| formula | space group | functional | remark | result | measured |
|---|---|---|---|---|---|
| K2TlInBr6 | R3 | r2SCAN+rVV10 | - | calculated smallest direct gap 2.83 eV; bandgap calculated with spin–orbit coupling (SOC) 2.46 eV | - |
| Li2TcI6 | R-3 | r2SCAN+rVV10 | - | m*_DOS (electrons) 4.6 m_0; effective DOS Nc (T = 300 K) 2.4e+20 per cm³; separation between the lowest conduction band and the next one of the same spin 0.02 eV; hole effective mass mh* 1.3 m_0; mdh* 1.7 m_0; Nv at 300 K 5.7e+19 per cm³ | - |
| CsCl-type thorium monoarsenide | - | r2SCAN | - | saturation magnetization 0.14 T; spin polarisation at the Fermi level 4 % | - |
| LaScIr | Pnma | r2SCAN | - | lightness in the CIE L*a*b* color space 73; a* coordinate in CIELAB color space 0.00; yellowness (b*) 3; CIE 1976 a,b chroma 3 | - |
| Ba2Pt6SiB | R-3m | r2SCAN | - | Pt–B nearest-neighbor distance 2.20 Å; Pt–Si nearest-neighbor distance 2.50 Å; Ba–Pt nearest-neighbor distance 3.28 Å | - |
| SrRhSn2 | Cmcm | r2SCAN | - | lightness in the CIE L*a*b* color space 69; a* coordinate in CIELAB color space 1; yellowness (b*) -1; CIE 1976 a,b chroma 1 | - |
| Ca2Rh3PtSi4 | P-4m2 | r2SCAN | - | bandgap calculated with spin–orbit coupling (SOC) 0.00 eV | - |
| YPd6Si4 | P-6m2 | r2SCAN | - | unscreened Drude ħω_p 3.27 eV; minimum unscreened plasma energy over polarizations 3.07 eV; first (lowest) plasmon energy 17.90 eV; total solar absorptance of an opaque surface 45 %; light transmittance τv of a 10 nm layer 30 %; hyperbolic bandwidth 0.00 eV | - |
| monoclinic lanthanum oxyorthosilicate | - | r2SCAN | - | calculated aV (lowest direct gap) -2.00 eV; bulk modulus under hydrostatic loading 88.0 GPa | - |
| Ag7MgF12 | R-3 | HSE06 | - | calculated band gap in one spin channel 3.56 eV | - |
| CaAl2As2O7 | R32 | r2SCAN | - | electron occupation of the 2p subshell per oxygen atom 5.1; normalized first moment of the occupied O 2p projected density of states about the VBM -2.91 eV | - |
| DyAu2Al2 | P4/nmm | r2SCAN | - | modulus of elasticity in shear 39.0 GPa; modulus of elasticity 105 GPa; Poisson's ratio 0.35; density ρ 10.5 g/cm^3; bulk modulus under hydrostatic loading 114 GPa; Ranganathan–Ostoja-Starzewski anisotropy index 0.16 | - |
| YIr2Ga5 | Immm | r2SCAN | - | modulus of elasticity in shear 29.6 GPa; modulus of elasticity 81.6 GPa; Poisson's ratio 0.38; density ρ 9.72 g/cm^3; bulk modulus under hydrostatic loading 109 GPa; Ranganathan–Ostoja-Starzewski anisotropy index 2.5 | - |
| LuCrO2 | P2/c | HSE06 | - | maximum magnitude of the atomic-sphere moment μ(Cr) 3.12 μ_B | - |
| Sc3AuC | Pm-3m | r2SCAN | - | saturation magnetization 0.17 T; spin polarisation at the Fermi level -8 % | - |
| Rh2ZnSn4 | R-3m | r2SCAN | - | electron occupation of the 5p subshell per tin atom 2.6; DOS-weighted average of E − EF over occupied Sn 5p states -3.34 eV | - |
| Ba2CmReO6 | Fm-3m | r2SCAN | - | interband contribution to ε2 at 3 eV 1.7; interband contribution to ε2 at 5 eV 3.9 | - |
| Ba2BeSb2 | Ibam | r2SCAN+rVV10 | - | atomic volume 34 Å³/atom | - |
| AuSn2Sb | R3m | r2SCAN+rVV10 | - | ⟨q_Bader⟩(Au) -0.81 e; ⟨q_Bader⟩(Sn) 0.55 e; ⟨q_Bader⟩(Sb) -0.30 e | - |
| YMnO4 | I41/amd | r2SCAN+U | - | electric field gradient Vzz at Y 0.45 ×10²¹ V/m²; yttrium electric field gradient (EFG) asymmetry parameter 0.00; electric field gradient Vzz at Mn -4.20 ×10²¹ V/m²; manganese electric field gradient (EFG) asymmetry parameter 0.00; Mn quadrupolar coupling magnitude 33.5 MHz; highest ν_NQR(Mn) 10.1 MHz | - |
| Cu2MnSe4 | Imma | r2SCAN | metallic, and in good metals electrons carry most of the heat | B/G ratio 3.28; longitudinal speed of sound 3.97 km s⁻¹; transverse sound velocity 1.85 km s⁻¹; mean sound speed 2.08 km s⁻¹; Debye temperature θD 230 K; κL,min 0.58 W/(m·K) | - |
| manganese(II) hexacyanoruthenate(II) (Mn2Ru(CN)6) | P-31m | r2SCAN | - | in-plane electron effective mass m*ab 1.4 m_0; electron effective mass along c 0.90 m_0 | - |
| La3Ru2Ga4 | C2/m | r2SCAN | - | electron occupation of the 5d subshell per lanthanum atom 2.1; DOS-weighted average of E − EF over occupied La 5d states -2.24 eV; electron occupation of the 4f subshell per lanthanum atom 0.2; DOS-weighted average of E − EF over occupied La 4f states -1.38 eV; electron occupation of the 4d subshell per ruthenium atom 7.4; DOS-weighted average of E − EF over occupied Ru 4d states -1.94 eV | - |
| monoclinic arsenic selenide | P21/c | r2SCAN+rVV10 | - | modulus of elasticity in shear 13.4 GPa; modulus of elasticity 33.1 GPa; Poisson's ratio 0.23; density ρ 4.91 g/cm^3; bulk modulus under hydrostatic loading 16.3 GPa; Ranganathan–Ostoja-Starzewski anisotropy index 3.6 | density = 4.85 g/cm³ (monoclinic, single crystal, 293 K); As2Se3 (amorphous): shear modulus = 6.87 GPa (glass, listed for glass transition range), Poisson's ratio = 0.297 (glass), bulk modulus = 14 GPa (adiabatic); As2Se3 (amorphous, glass): Young's modulus = 18.3 GPa |
| PbY2O5 | Pbam | r2SCAN | - | m*_DOS (electrons) 0.33 m_0; effective DOS Nc (T = 300 K) 4.8e+18 per cm³; gap to the next-higher conduction band 1.64 eV; hole effective mass mh* 3.3 m_0; mdh* 5.4 m_0; Nv at 300 K 3.1e+20 per cm³ | - |
| LaY2ScO | P4/mmm | r2SCAN | - | PDOS(EF) of lanthanum 5d orbitals per eV per atom of La 1.11; PDOS(EF) of lanthanum 4f orbitals per eV per atom of La 0.096; PDOS(EF) of yttrium 4d orbitals per eV per atom of Y 0.73; PDOS(EF) of scandium 3d orbitals per eV per atom of Sc 1.17; PDOS(EF) of oxygen 2p orbitals per eV per atom of O 0.037 | - |
| RbAlH2 | Pnma | r2SCAN shifted to the HSE06 gap | - | refractive index in the long-wavelength limit 2.16; ε∞ 4.64; optical constant n at 589 nm 2.84; zero-frequency electronic birefringence Δn(0) 0.671; birefringence at a wavelength of 589 nm 2.057; direct-transition absorption onset at α = 1 × 10⁴ cm⁻¹ 1.81 eV | - |
| BaMgIn2Al | I-4m2 | r2SCAN | - | Mg quadrupolar coupling magnitude 5.80 MHz; highest ν_NQR(Mg) 1.74 MHz; electric field gradient Vzz at In -3.12 ×10²¹ V/m²; indium electric field gradient (EFG) asymmetry parameter 0.31; In quadrupolar coupling magnitude 58.2 MHz; highest ν_NQR(In) 9.63 MHz | - |
| V6MoGe2 | C2/m | r2SCAN | - | compression modulus 201 GPa | - |
| CaHfZn17 | R3m | r2SCAN | - | resistivity–mean free path product along the worst axis 21.6 ×10⁻¹⁶ Ω m² | - |
| Na2RaPb4 | I4/mmm | r2SCAN | - | electronic density of states N(EF) with SO coupling 0.53 per eV per atom | - |
| Sr2Pd3AgZn4 | P-4m2 | r2SCAN | - | atomic volume 20 Å³/atom | - |